{"formula": "GaIn3Pd8Sc2Zn2", "sg": "Immm, No. 71", "xc": "r2SCAN meta-GGA", "mean nearest-neighbour (NN) distance of indium for a coordination number of 8 [Å]": 2.786}
{"formula": "AlHf6InP2", "sg": "Amm2, No. 38", "xc": "r2SCAN meta-GGA", "mean nearest-neighbour (NN) distance of indium for a coordination number of 8 [Å]": 3.056}
{"formula": "Al2Co6Fe3In", "sg": "Immm, No. 71", "xc": "r2SCAN meta-GGA", "mean nearest-neighbour (NN) distance of indium for a coordination number of 8 [Å]": 2.553}
{"formula": "AlCo8In5Mn2", "sg": "P2/m, No. 10", "xc": "r2SCAN meta-GGA", "mean nearest-neighbour (NN) distance of indium for a coordination number of 8 [Å]": 2.627, "mean nearest-neighbour (NN) distance of aluminum for a coordination number of 8 [Å]": 2.570}